DFT results

| Compound | Space group | System | Theory | Remark | Substitution energy E<sub>sub</sub> [eV] |
|---|---|---|---|---|---|
| Ag3VTe4 | Pmn21 | Mo substituting for V, 1 in 4 | r2SCAN+D3(BJ)-ATM | - | 1.0 |
| tetragonal MoGe<sub>2</sub> | - | In<sub>Ge</sub>, 1 in 18 | MACE-MPA-0 (machine-learned potential) | - | 1.2 |
| Zr<sub>4</sub>AuGe (zirconium gold germanide) | P4/mcc, tetragonal | Al<sub>Ge</sub>, 1 in 4 | PET-MAD-S 1.6 (machine-learned potential) | - | 1.0 |
| SrAuCuGe<sub>2</sub> (strontium gold copper germanide) | I-4m2, tetragonal | Si<sub>Ge</sub>, 1 in 10 | r2SCAN+SOC | doubtful: it includes the strain energy of another functional's geometry | -0.1 |
| Ge2Sb4S3Te5 | Cm | P substituting for S (site 1 of 3), 1 in 9 | optPBE-vdW | doubtful: it includes the strain energy of another functional's geometry | 1.0 |
| MgZr<sub>2</sub>As<sub>2</sub> (magnesium zirconium arsenide) | P4/mbm, tetragonal | Ti<sub>Zr</sub>, 1 in 12 | r²SCAN | - | 0.6 |
| CeMn4Cu3O12 | Im-3 | Fe substituting for Cu, 1 in 6 | GGA-PBEsol | - | -0.3 |
| Ta3CrC4 | P4/mmm | Fe substituting for Cr, 1 in 4 | r²SCAN | doubtful: it includes the strain energy of another functional's geometry | 1.4 |
| CdHg<sub>7</sub>Te<sub>8</sub> (cadmium mercury telluride) | Cm, monoclinic | Se<sub>Te</sub> (site 3 of 8), 1 in 24 | HSE | doubtful: it includes the strain energy of another functional's geometry | 0.0 |
| Ti<sub>2</sub>TaNbC<sub>4</sub> (titanium tantalum niobium carbide) | Pmmm, orthorhombic | N<sub>C</sub> (next to 2 Ta and 4 Ti), 1 in 16 | r²SCAN | - | -1.5 |
| ZnIn<sub>6</sub>SiN<sub>8</sub> | P-42m, tetragonal | Sb<sub>Si</sub>, 1 in 4 | r²SCAN | doubtful | 4.2 |
| Pt-Pd-Al compound Pt<sub>2</sub>PdAl | P4/mbm, tetragonal | Zn<sub>Al</sub>, 1 in 8 | GGA-PBEsol | - | 1.4 |
| Ba<sub>2</sub>InReO<sub>6</sub> (barium indium rhenium oxide) | Fm-3m, cubic | Cd<sub>In</sub>, 1 in 4 | MACE-MPA-0 (machine-learned potential) | - | 0.3 |
| Ti-V-Ga compound Ti<sub>4</sub>VGa<sub>3</sub> | I4/mmm, tetragonal | Al<sub>Ga</sub> (8-fold site), 1 in 12 | HSE | doubtful: it includes the strain energy of another functional's geometry | 0.1 |
| Ta-V-Pt compound Ta<sub>5</sub>VPt<sub>2</sub> | P-4m2, tetragonal | Pd<sub>Pt</sub>, 1 in 8 | PET-OMat-S (machine-learned potential) | - | 1.2 |
| Ba<sub>2</sub>BiNbO<sub>6</sub> (barium bismuth niobium oxide) | C2/m, monoclinic | Sb<sub>Bi</sub>, 1 in 4 | rev-vdW-DF2 | doubtful: it includes the strain energy of another functional's geometry | 0.4 |
| Cd$_2$NaKSb$_2$ | P-3m1 | barium replacing potassium (Ba$_{K}$), sublattice concentration 1/4 | GGA-PBEsol | - | -1.1 |
| ScZrRuFe | F-43m | Hf substituting for Zr, 1 in 8 | GGA-PBEsol | - | -0.2 |
| Sc<sub>4</sub>C<sub>2</sub>SSe | P-6m2, hexagonal | Si<sub>C</sub>, 1 in 8 | GGA-PBEsol | - | 1.4 |
| Ca-Pd-Cu-Zn compound CaPdCuZn | R3m, rhombohedral | La<sub>Ca</sub>, 1 in 8 | WC | doubtful: it includes the strain energy of another functional's geometry | -0.4 |
| Ag<sub>3</sub>AsS<sub>4</sub> | Pmn2<sub>1</sub>, orthorhombic | Zn<sub>As</sub>, 1 in 4 | PET-OMat-S (machine-learned potential) | - | 0.5 |
| Ca<sub>3</sub>N<sub>2</sub> (calcium nitride) | R-3c, rhombohedral | Ag<sub>Ca</sub>, 1 in 18 | HSE | doubtful: it includes the strain energy of another functional's geometry | 3.4 |
| A15 Nb<sub>3</sub>Sn | Pm-3n, cubic | In<sub>Sn</sub>, 1 in 8 | r²SCAN | - | 0.8 |
| Sc<sub>2</sub>ZrNi<sub>4</sub>Si<sub>4</sub> (scandium zirconium nickel silicide) | Immm, orthorhombic | Ga<sub>Si</sub> (6-fold site), 1 in 16 | vdW-DF3-opt2 | doubtful: it includes the strain energy of another functional's geometry | 0.9 |
| Ga<sub>6</sub>Al<sub>2</sub>N<sub>5</sub>P<sub>3</sub> | Pm, monoclinic | C<sub>P</sub> (site 1 of 3), 1 in 6 | r²SCAN | doubtful | 1.5 |
| Y<sub>3</sub>Sc<sub>2</sub>GaN<sub>6</sub> (yttrium scandium gallium nitride) | Cm, monoclinic | C<sub>N</sub> (next to 2 Ga, 3 Sc and 1 Y), 1 in 18 | r2SCAN+SOC | doubtful: it includes the strain energy of another functional's geometry | 3.2 |
| InSbTe2 | P4/mmm | Pb substituting for Sb, 1 in 8 | HSE | doubtful: it includes the strain energy of another functional's geometry | -0.6 |
| Cr-Ir compound Cr<sub>3</sub>Ir | Pm-3n, cubic | Pb<sub>Ir</sub>, 1 in 8 | rev-vdW-DF2 | doubtful: it includes the strain energy of another functional's geometry | 2.9 |
| Sr-Pd-In compound SrPdIn<sub>4</sub> | P2<sub>1</sub>/m, monoclinic | Au<sub>Pd</sub>, 1 in 4 | HSE | doubtful | 0.7 |
| CuTiGe (copper titanium germanide) | I4/mmm, tetragonal | Al<sub>Ge</sub>, 1 in 18 | r²SCAN | - | 0.8 |
| In3Al2PSb4 | Cm | Ga substituting for In (site 2 of 3), 1 in 9 | LDA | doubtful: it includes the strain energy of another functional's geometry | -0.1 |
| Sc<sub>3</sub>RhGa<sub>3</sub>Si<sub>2</sub> (scandium rhodium gallium silicide) | P31m, trigonal | Mg<sub>Sc</sub>, 1 in 9 | GGA-PBEsol | - | 1.5 |